Simulation summary

Q: What does GGA-PBEsol give for CaAgSn$_3$ intermetallic in I4mm, tetragonal?
A: The DOS near E$_F$ (about ±0.2 eV) is 0.358 states/eV per atom, the single-crystal elastic constant C11 is 47.78 GPa, the single-crystal elastic constant C12 is 57.61 GPa, the single-crystal elastic constant C13 is 49.08 GPa, the single-crystal elastic constant C33 is 69.53 GPa and the single-crystal elastic constant C44 is -10.14 GPa.

Q: What does MACE-MPA-0 (machine-learned potential) give for In$_5$N$_2$P$_2$As in Imm2, orthorhombic?
A: The Hill shear modulus is 28.34 GPa, the isotropic Young's modulus in the Voigt–Reuss–Hill (VRH) scheme is 75.70 GPa, the ν$_H$ is 0.336, the H$_V$ (empirical estimate) is 4.279 GPa, the polycrystalline P-wave velocity is 4.572 km s⁻¹ and the isotropic aggregate V$_S$ is 2.273 km s⁻¹.

Q: What does GGA-PBEsol give for titanium vanadium cobalt phosphide (TiVCo$_2$P$_2$) in P-4m2, tetragonal?
A: The DOS near E$_F$ (about ±0.2 eV) is 0.767 states/eV per atom, the near-E$_F$ spin polarization is 63.23 %, the Hill shear modulus is 97.16 GPa, the isotropic Young's modulus in the Voigt–Reuss–Hill (VRH) scheme is 251.6 GPa, the single-crystal elastic constant C11 is 341.5 GPa and the single-crystal elastic constant C12 is 124.8 GPa.

Task: estimate the WC result for Cu$_2$ZnGeSe$_2$STe in P1, triclinic.
Answer: DOS near E$_F$ (about ±0.4 eV) 0.130 states/eV per atom

Task: estimate the r²SCAN result for HgSb$_2$Te$_2$Cl$_2$ in C2/m, monoclinic.
Answer: volumetric mass density 5.806 g/cm3, mean nearest-neighbour distance 2.949 Å, lattice parameter along the a axis 15.02 Å, lattice parameter b 4.147 Å, cell parameter along the c axis 7.316 Å and interaxial angle β in the conventional cell 104.8 °

Q: What does Stillinger-Weber (force field) give for Cd$_2$Hg$_2$SeS$_2$Te in Pm, monoclinic (+1% uniaxial strain along [010]) (remark: without LO-TO splitting)?
A: The highest Γ-point phonon frequency is 354 1/cm.

Task: estimate the GGA-PBEsol result for Cu$_2$AlBSe$_4$ in I-4, tetragonal.
Answer: single-crystal elastic constant C13 70.01 GPa, single-crystal elastic constant C33 121.7 GPa, single-crystal elastic constant C44 49.66 GPa, ν$_H$ 0.306, polycrystalline P-wave velocity 5.082 km s⁻¹ and isotropic aggregate V$_S$ 2.684 km s⁻¹

Q: What does PET-OMat-S (machine-learned potential) give for V2Au in C2/m?
A: The volume is 14.9 Å3/atom.

Task: estimate the r²SCAN result for Rb$_2$AcYTe$_2$S$_2$ in P2/m, monoclinic.
Answer: formation enthalpy -1.90 eV/atom

Task: estimate the DFT-LDA result for CdSbP in C2, monoclinic (+1% uniaxial strain along [100]).
Answer: volume 25.4 Å3/atom

Task: estimate the HSE result for potassium chloride (KCl$_3$) in R-3m, rhombohedral.
Answer: formation enthalpy -1.02 eV/atom

Task: estimate the HSE12s result for Ca$_2$AgGa intermetallic in Fm-3m, cubic (remark: without LO-TO splitting).
Answer: highest Γ-point phonon frequency 190 1/cm